First-principles data

crystal	space group	system	theory	remark	result
monoclinic HfO2	P21/c	complex of an In-on-Hf substitution and a Nb-on-Hf substitution, charge -1, spin 1/2, about C1 symmetry, nucleus: O with 1 Nb at 1.94 Å, 1 Hf at 2.10 Å and 1 In at 2.13 Å, 1.94 Å from the atom with the most spin	r²SCAN on HSE06 geometries	in a test radical the isotropic part was over 25% off the all-electron value	isotropic ¹⁷O hyperfine constant A_iso 1.36 MHz; anisotropic ¹⁷O hyperfine coupling constant b (A∥ = a + 2b) -4.04 MHz
monoclinic ZrO2	-	Mo-on-Zr substitution, charge +1, spin 1/2, about C1 symmetry, nucleus: O with 1 Mo at 2.09 Å and 3 Zr at 2.19 to 2.34 Å, 2.09 Å from the atom with the most spin	DD-PBE0 on HSE06 geometries	-	isotropic ¹⁷O hyperfine constant A_iso 0.11 MHz; anisotropic ¹⁷O hyperfine coupling constant b (A∥ = a + 2b) -5.62 MHz; ¹⁷O C_Q -2.93 MHz; atomic spin population (Voronoi partitioning) 0.032 electrons
corundum (Al2O3)	-	complex of a Ge-on-Al substitution and a Mg-on-Al substitution, charge +1, spin 1/2, about C1 symmetry, nucleus: O with 4 Al at 1.87 to 2.03 Å, 2.56 Å from the atom with the most spin	PBEsol on HSE06 geometries	HSE06, which gave the structure, may spread the hole too far	isotropic ¹⁷O hyperfine constant A_iso -7.10 MHz; anisotropic ¹⁷O hyperfine coupling constant b (A∥ = a + 2b) -20.2 MHz; atomic spin population (Voronoi partitioning) 0.126 electrons
HfZrO4	Pc	La on Hf's site next to a vacancy of O, polar orthorhombic phase, Hf and Zr in alternate (001) planes, charge 0, spin 1/2, on the O site with 2 Hf and 1 Zr at a mean 2.11 Å, about C1 symmetry, nucleus: O with 2 Hf at 2.08 to 2.33 Å and 2 Zr at 2.17 to 2.23 Å, 2.23 Å from the atom with the most spin	PBEsol on HSE06 geometries	-	isotropic ¹⁷O hyperfine constant A_iso -11.2 MHz; anisotropic ¹⁷O hyperfine coupling constant b (A∥ = a + 2b) -4.40 MHz; atomic spin population (Voronoi partitioning) 0.073 electrons